1. otherwise bare InAs(110), reaction AsH3(g) + CH3* → AsH2* + CH4(g) (exchange with a surface group; the molecule's H atom bonds to the surface group's C atom, and the rest of the molecule stays on the surface) at a surface In atom, neighbouring As site occupied by H, cell area 1.57 nm²: r2SCAN+rVV10 (remark: not checked against measurements) energy barrier measured from the adsorbed state 0.88 eV, energy of the transition state above the separated reactants 0.24 eV, activation energy of the reverse reaction starting from the adsorbed products 1.63 eV
2. clean germanium (111) surface with a 2×2 array of adatoms, reaction Si4H10(g) → Si2H5* + Si2H5* (dissociative adsorption; Si2H5 goes to the Ge rest atom and Si2H5 to the Ge adatom) at an adatom and the nearest rest atom (bare Ge and bare Ge), 1.66 nm² simulation cell: rev-vdW-DF2//r2SCAN+rVV10 (remark: r2SCAN+rVV10 missed its lab check on barriers) energy barrier measured from the adsorbed state 0.73 eV, energy of the transition state above the separated reactants 0.16 eV, reverse activation energy 1.38 eV, ΔE‡_overall, largest rise from any state to a subsequent one 0.73 eV
3. Si0.5Ge0.5(001)-(2×1) at the Si in-plane lattice parameter (ε = −2.0%), otherwise clean, reaction SiHCl* → SiCl* + H* (decomposition of an adsorbed fragment; the group's H moves to a surface Si atom that is two bonds from its site) bridging the two atoms of one dimer (Si and Si), 2.36 nm² simulation cell: rev-vdW-DF2//r2SCAN+rVV10 (remark: r2SCAN+rVV10 missed its lab check on barriers; one random arrangement of the alloy) activation energy Ea 1.07 eV, reverse activation energy 1.05 eV
4. clean (001) surface of silicon with 2×1 periodicity, reaction AsH2C(CH3)3(g) → AsHC(CH3)3* + H* (dissociative adsorption) at neighbouring atoms of two dimers in one row (bare Si and bare Si), 2.36 nm² simulation cell: rev-vdW-DF2//r2SCAN+rVV10 (remark: r2SCAN+rVV10 missed its lab check on barriers; the path was followed in a higher electronic state) energy barrier measured from the adsorbed state 0.37 eV
5. hydroxylated α-cristobalite SiO2(101) with 4.9 single silanols per nm², reaction O-Mn(iPr-amd)* + H2O + H2O → O-Mn(OH)* + HiPr-amd + H2O (co-reactant's ligand exchange; following O-H* + Mn(iPr-amd)2 → O-Mn(iPr-amd)* + HiPr-amd; the grafted Mn is bonded to one O and one OH of the surface; iPr-amd = N,N'-diisopropylacetamidinato), 1.63 nm² simulation cell: RPBE//r2SCAN+rVV10 (remark: r2SCAN+rVV10 missed its lab check on barriers; a barrierless path may exist; a lower path may exist) energy barrier measured from the adsorbed state 0.32 eV, energy of the transition state above the separated reactants -0.10 eV, activation energy of the reverse reaction starting from the adsorbed products 0.59 eV, maximum uphill energy along the full pathway through desorption, from any state to any later one 0.54 eV
6. (10-10) surface of GaN with one NH2 group on each outermost gallium atom and one hydrogen atom on each outermost nitrogen atom, reaction N-H* + Ti(NMe2)4 → N-Ti(NMe2)3* + HNMe2 (first ligand exchange), computational cell spanning 0.99 nm^2: r2SCAN+rVV10 (remark: this method missed its lab check on barriers) reaction barrier with respect to the adsorbed initial state 0.79 eV, ΔETS (vs. separated reactants) -0.12 eV, Ea,rev (from adsorbed products) 0.27 eV
7. am-HfO2 with 6.7 F per nm² of surface, ligand transfer F* + SiCl3(CH3) → Cl* + SiFCl2(CH3), which hands Cl to a top Hf atom (originally bonded to 5 F and 1 O), in-plane supercell area: 1.19 nm2: HSE06-D3(BJ)//r2SCAN+rVV10 (remark: r2SCAN+rVV10 missed its lab check on barriers; one patch of a glass that a learned potential made; the barrier may be largely the molecule's release from another site; the surface is metastable, as it has a lower form) energy barrier from the adsorbed state 0.91 eV, ΔETS (relative to the separated reactants) 0.07 eV, Ea,rev (from the adsorbed products) 0.88 eV, effective activation energy Ea,eff (largest uphill climb from any state to a later one, desorption included) 0.91 eV
8. (010)-oriented β-Ga2O3 with a hydroxylated surface, 5.8 terminal and 5.8 bridge-bonded OH per nm², reaction O-Sn(OMe)3* + H2O → O-Sn(OH)(OMe)2* + MeOH (co-reactant's ligand exchange; following O-H* + Sn(OMe)4 → O-Sn(OMe)3* + MeOH; the grafted Sn is bonded to two O and one OH of the surface), 1.37 nm² simulation cell: rev-vdW-DF2//r2SCAN+rVV10 (remark: r2SCAN+rVV10 missed its lab check on barriers) energy barrier measured from the adsorbed state 0.99 eV, energy of the transition state above the separated reactants 0.35 eV, activation energy of the reverse reaction starting from the adsorbed products 0.71 eV
9. OH-terminated α-Al2O3(0001) with a bridging-OH coverage of 15.3 per nm², reaction (O)2AlMe* + H2O → (O)2Al(OH)* + CH4 (co-reactant's ligand exchange; following O-H* + AlMe3 → O-AlMe2* + CH4 and then O-H* + O-AlMe2* → (O)2AlMe* + CH4; the grafted Al is bonded to two O and one OH of the surface), 1.37 nm² simulation cell: ωB97M-V//r2SCAN+rVV10 (remark: r2SCAN+rVV10 missed its lab check on barriers) energy barrier measured from the adsorbed state 1.27 eV, energy of the transition state above the separated reactants 0.63 eV, activation energy of the reverse reaction starting from the adsorbed products 2.32 eV
10. bare wz-ZnO(10-10) surface, reaction Sn(NMe2)4 → Sn(NMe2)3* + NMe2* (dissociative adsorption), 1.34 nm² simulation cell: HSE06-D3(BJ)//r2SCAN+rVV10 (remark: r2SCAN+rVV10 missed its lab check on barriers; a lower path may exist; crowded by its periodic images; the saddle may be that of another motion) energy barrier measured from the adsorbed state 1.64 eV, energy of the transition state above the separated reactants -1.87 eV
11. MgO(100) at zero adsorbate coverage, ligand transfer O* + TaF5 → O-TaF4* + F*, which hands F to a top Mg atom (originally bonded to 5 O), in-plane supercell area: 1.41 nm2: r2SCAN+rVV10 (remark: not checked against measurements; a higher saddle may lie on the way; a lower path may exist; the saddle may be that of another motion) energy barrier from the adsorbed state 2.83 eV, ΔETS (relative to the separated reactants) -0.52 eV, reverse activation energy 0.12 eV
12. otherwise H-terminated Ge(001)-(2×1), reaction SiH2Cl2(g) → SiH2Cl* + Cl* (dissociative adsorption; SiH2Cl goes to the Ge atom and Cl to the Ga atom) at the two atoms of one dimer (bare Ge and bare Ga), 2.56 nm² simulation cell: HSE06-D3(BJ)//r2SCAN+rVV10 (remark: r2SCAN+rVV10 missed its lab check on barriers) energy barrier measured from the adsorbed state 0.62 eV, energy of the transition state above the separated reactants -0.07 eV, ΔE‡_overall, largest rise from any state to a subsequent one 0.62 eV
13. (111)-oriented CaF2 surface, ligand transfer F* + HCl → Cl* + HF, which hands Cl to a top Ca atom (originally bonded to 7 F), in-plane supercell area: 1.52 nm2: r2SCAN+rVV10 (remark: this method missed its lab check on barriers; a higher saddle may lie on the way) energy barrier from the adsorbed state 0.10 eV, ΔETS (relative to the separated reactants) -0.35 eV, Ea,rev (from the adsorbed products) 0.30 eV
14. hydrogenated amorphous carbon with 36 atomic percent hydrogen (simulated as C96H54), reaction C=C + NH3 → C(NH2)-CH of one molecule with one C=C bond, at the bond giving the lowest saddle point located: r2SCAN on r2SCAN+rVV10 geometries (remark: barely checked against measurements; the glass is a bond-switching model; probably about 0.2 eV too low, to judge by coupled cluster on molecules) E_act with respect to the molecule's most favorable state next to the bond 2.11 eV
15. Ni(111) with a terrace F coverage of 1.2 nm⁻², etch step *Ni + *F → NiF(g) (the Ni is an adatom, and takes F from the terrace), in-plane supercell area: 0.83 nm2: rev-vdW-DF2//r2SCAN+rVV10 (remark: not checked against measurements; a higher saddle may lie on the way) energy barrier 0.26 eV, Ea,rev (from the adsorbed products) 0.43 eV
16. bare rutile SnO2(110) slab, etch step PF3(g) → F (on 1 Sn) + PF2 (on 1 O and 1 Sn) (PF3 breaking its P-F bond), lateral cell size: 1.29 nm²: RPBE//r2SCAN+rVV10 (remark: not checked against measurements; sensitive to the slab's thickness) activation energy Ea with respect to the adsorbed reactant state 0.44 eV, ΔETS vs. isolated reactants 0.48 eV, reverse activation energy 1.26 eV, effective activation energy Ea,eff (greatest rise from any state to any later state) 0.48 eV
17. otherwise hydrogen-covered 4H-SiC(11-20), reaction H(g) + CH3* → CH4(g) (abstraction by a radical) at a surface Si atom, neighbouring C site occupied by H, cell area 1.07 nm²: RPBE//r2SCAN+rVV10 (remark: r2SCAN+rVV10 missed its lab check on barriers) energy barrier measured from the adsorbed state 0.70 eV, energy of the transition state above the separated reactants 0.74 eV, activation energy of the reverse reaction starting from the adsorbed products 2.18 eV, maximum uphill energy along the full pathway through desorption, from any state to any later one 0.74 eV
18. LiF(100), ligand transfer F* + SiI(CH3)3 → I* + SiF(CH3)3, which hands I to a top Li atom (originally bonded to 5 F), 1.18 nm² cell: RPBE//r2SCAN+rVV10 (remark: r2SCAN+rVV10 missed its lab check on barriers) energy barrier from the adsorbed state 1.56 eV, ΔETS (relative to the separated reactants) 1.87 eV, Ea,rev (from the adsorbed products) 0.92 eV
19. β-Si3N4(0001) with respective NH2 and NH surface densities of 6.0 and 6.0 nm⁻², reaction N-SiH2(NH2)* + NH3 → N-SiH(NH2)2* + H2 (co-reactant's ligand exchange; following N-H* + SiH2(NEt2)2 → N-SiH2(NEt2)* + HNEt2 and then N-SiH2(NEt2)* + NH3 → N-SiH2(NH2)* + HNEt2; the grafted Si is bonded to one NH of the surface), computational cell spanning 1.50 nm^2: HSE06-D3(BJ)//r2SCAN+rVV10 with a ωB97M-V cluster correction (remark: r2SCAN+rVV10 missed its lab check on barriers) reaction barrier with respect to the adsorbed initial state 1.55 eV, ΔETS (vs. separated reactants) 1.15 eV, Ea,rev (from adsorbed products) 1.70 eV
20. otherwise clean InN(11-20), reaction H* + H* → H2(g) (recombinative desorption) at two bonded surface atoms (In-H and N-H), 1.40 nm² cell: ωB97M-V//r2SCAN+rVV10 (remark: r2SCAN+rVV10 missed its lab check on barriers) activation energy Ea 2.37 eV, activation energy of the reverse reaction starting from the adsorbed products 0.96 eV
21. clean AlAs(001)-c(4×4)β, reaction HCl(g) → Cl* + H* (dissociative adsorption) at the two atoms of one dimer (bare As and bare As), site on the central dimer of its block, 1.28 nm² cell: RPBE//r2SCAN+rVV10 (remark: r2SCAN+rVV10 missed its lab check on barriers) reaction barrier with respect to the adsorbed initial state 1.01 eV, ΔETS (vs. separated reactants) 1.08 eV, reverse activation energy 0.17 eV, effective activation barrier E_eff (maximum height of any state above any preceding state) 1.08 eV
22. a-Al3O3N, reaction Al-N + NH3 → Al-NH2 + H-N of one molecule with one Al-N bond, at one 2.04 Å Al–N bond selected for a low transition-state energy, attacked Al coordinated by 1 O and 3 N, leaving N by 4 Al at 107°, 110° and 112° to that bond: PBE0-D3(BJ) on r2SCAN+rVV10 geometries (remark: barely checked against measurements; a learned potential made the glass; other bonds change too; probably about 0.2 eV too low, to judge by coupled cluster on molecules; the search is unsure in glasses with a metal; includes the molecule's move from another atom, where it may react more easily; next to no barrier is left with zero-point energy) E_act with respect to the molecule's most favorable state next to the bond 0.07 eV
23. a-MgSiO3, reaction Si-O + H2 → Si-H + H-O of one molecule with one Si-O bond, local geometry of one site picked for a low-energy final state: 1.62 Å bond from the attacked Si (4 O ligands) to the leaving O (bound to 1 Si and 2 Mg, angles to the bond 91° and 170°): r2SCAN on r2SCAN+rVV10 geometries (remark: barely checked against measurements; a learned potential made the glass; other bonds change too; probably about 0.2 eV too low, to judge by coupled cluster on molecules; the search is unsure in glasses with a metal; includes the molecule's move from another atom, where it may react more easily) E_act with respect to the molecule's most favorable state next to the bond 1.99 eV
24. amorphous SiO_x (x = 1.75) in a supercell of composition Si40O70, reaction Si-Si + NH3 → Si-NH2 + H-Si of one molecule with one Si-Si bond, site-averaged over 3 representative bonds: r2SCAN+rVV10 (remark: barely checked against measurements; the glass is a bond-switching model; probably about 0.2 eV too low, to judge by coupled cluster on molecules; many such bonds gave no path; at some sites the search may have missed a lower form; at some sites it includes the molecule's move from another atom, where it may react more easily) E_act with respect to the molecule's most favorable state next to the bond 2.93 eV
25. otherwise clean AlN(11-20) surface, reaction NH3(g) + C2H5* → NH2* + C2H6(g) (exchange with a surface group; the molecule's H atom bonds to the surface group's C atom, and the rest of the molecule stays on the surface) at a surface Al atom, with H bonded to a neighboring N, cell area 1.07 nm²: r2SCAN+rVV10 (remark: not checked against measurements) reaction barrier with respect to the adsorbed initial state 1.35 eV, ΔETS (vs. separated reactants) -0.43 eV
26. clean Co(0001), reaction MoF6 → MoF5* + F* (dissociative adsorption), 0.84 nm² simulation cell: RPBE//r2SCAN+rVV10 (remark: r2SCAN+rVV10 missed its lab check on barriers; a higher saddle may lie on the way; the saddle covers only a later part of the step) reaction barrier, largest energy increase from a minimum to a saddle 0.85 eV
27. otherwise clean GaN(10-10), one Si in the nearest like top site (not bonded to the site), reaction H* + H* → H2(g) (recombinative desorption) at two bonded surface atoms (Ga-H and N-H), 1.32 nm² simulation cell: HSE06-D3(BJ)//r2SCAN+rVV10 (remark: r2SCAN+rVV10 missed its lab check on barriers) activation energy Ea 2.53 eV, activation energy of the reverse reaction starting from the adsorbed products 0.70 eV
28. GaAs(111)A-2×2, otherwise clean, reaction AsH2C(CH3)3(g) + CH3* → AsHC(CH3)3* + CH4(g) (exchange with a surface group; the molecule's H atom bonds to the surface group's C atom, and the rest of the molecule stays on the surface) at a surface Ga atom, neighbouring As site occupied by H, cell area 1.66 nm²: ωB97M-V//r2SCAN+rVV10 (remark: not checked against measurements) energy barrier measured from the adsorbed state 1.36 eV, energy of the transition state above the separated reactants 0.42 eV, activation energy of the reverse reaction starting from the adsorbed products 1.65 eV
29. bare rutile TiO2(110), ligand transfer O* + Htfac → O-H* + tfac* (tfac = trifluoroacetylacetonate), which hands tfac to a top Ti atom (originally bonded to 5 O), 1.15 nm² cell: r2SCAN+rVV10 (remark: not checked against measurements; sensitive to the slab's thickness; the barrier may be largely the molecule's release from another site) energy barrier from the adsorbed state 0.26 eV, ΔETS (relative to the separated reactants) -1.24 eV, reverse activation energy 0.96 eV, max_(i<j) (Ej − Ei) along the reaction path 0.26 eV